* amorphous InGaZnO4 bearing 6.9 OH groups per square nanometer, surface Ga atom (bonded to 4 O, and to N of the adsorbate; 0.8 Å below the adsorbate-free surface's top heavy atom) beside intact adsorbed Zr(NMe2)4, adsorbed at an areal density of 0.86/nm²: PBEsol ΔSCF on r2SCAN+rVV10 geometries (remark: its lab check passed, but had no case like this; one small patch, and a learned potential made the glass; the surface is metastable, as it has a lower form; its calibration, in a metal, may not carry over; at best metastable, as a reacted form is lower) Ga 2p3/2 binding energy (referenced to the vacuum level of the adsorbate-free surface, calibrated to one measured line) 1121.52 eV